DFT-LDA gives C4S6 (space group P21/c) (-2% biaxial strain in the (010) plane) a theoretical smallest direct gap of 1.661 eV.